Compound, Space group, System, Functional, Remark, Net magnetic moment [μB per atom]
Mg₂MnB₆ (001), C2/m, 12.3 Å film, DFT-PBEsol, -, 0.3
CoNiAl₂, P4/mmm, -, DFT-PBE, -, 0.1
Mn₂Al₅ (100), P4/mbm, 13.2 Å film, DFT (LDA), -, 0.7
Li6VCl8, Fm-3m, -, DFT-PBE, -, 0.2
FeCoP, P-62m, -, DFT (LDA), -, 0.7
NiBr₂, R3̄m, "2D slab, 3 layers", rVV10, -, 0.7
TiFeI₆, R3, "2D slab, 1 layer", DFT (LDA), -, 0.5
Fe₂Si, Fmmm, -, DFT (r2SCAN), -, 1.1
Fe₄Ni (110), I4/m, 8.9 Å film, DFT (r2SCAN), -, 2.5
IrCo₂Ni (110), Pmmm, 4.2 Å film, revPBE, not the ground state, 1.2
Fe6As2P, P-6, -, revPBE, -, 1.0
CoNiBr₄, C2/m, -, rev-vdW-DF2, -, 0.8
HfVO4, I41md, "(110) surface, 7.1 Å film", DFT-PBE, -, 0.2
Sb₂MnFeO₆, R3, -, DFT (r2SCAN), not the ground state, 0.8
L10 MnGa, -, -, AM05, -, 1.3
NiCu₂Al₃, -, "(101̄0)-oriented slab, about 7 Å thick ({211} on the underlying cubic axes), with Co for the outermost Al", DFT-PBE, -, 0.2
CoCu, P3̄m1, -, LDA (VWN), -, 0.8
1T-CrTe2, P-3m1, "sheet, 4 layers", vdW-DF, -, 0.8
D019 Fe3Ge, P63/mmc, "(0001) surface, 8.3 Å film", DFT-PBE, -, 1.6
WCo₂, Fd3̄m, -, rVV10, doubtful: the result may owe much to the strain of another method's geometry, 0.0
Sr2VTaO6, P4/mmm, -, DFT-PBE, -, 0.2
VCo₃ (100), I4/mmm, 6.9 Å film, rev-vdW-DF2, doubtful, 0.5
Fe, -, "(001)-oriented slab, about 7 Å thick, with Co for the outermost Fe", RPBE, -, 2.3
MnFePdSi, F4̄3m, -, PW91, -, 1.2
La3VO6, P-62m, -, DFT-PBEsol, -, 0.2
TaTi3, Fm-3m, -, DFT-PBE, -, 0.3
CoAg (101̄0), R3̄m, 4.7 Å film, DFT-PBE, -, 0.9
EuSrAsI (112̄0), R3m, 8.9 Å film, hybrid DFT (HSE06), -, 1.8
Fe₂Co₄Ni, -, "(100)-oriented slab, about 10 Å thick (on the ordered crystal's own axes), with Mn for the outermost Co", DFT (r2SCAN), -, 2.3
EuF2, Fm-3m, "(111) surface, 13.3 Å film", DFT-PBEsol, -, 2.3
TaVTeSe₇, P1, -, DFT-PBEsol, -, 0.0
MnFe₃, Cmmm, -, DFT-PBEsol, -, 1.8